Formula  System  Functional  Remark  Onset temperature of the ALD window in a scan from 50 to 400 °C [°C]
CpPtMe3 + H2O2 thermal ALD process for Pt on Pt(111)  doses: 10 Pa for 2 s then 100 Pa for 10 s, with 5 s purges  a mean-field microkinetic model on rev-vdW-DF2 (worse than guessing on published processes)  this model missed its lab check; the precursor already loosens a ligand as it lands; the model has no sink for the precursor's carbon, so any that stays limits growth; saturation is unsure, as dense layers rebuild the surface; the precursor may go on decomposing, so the real window may end far lower; the film may be impure  150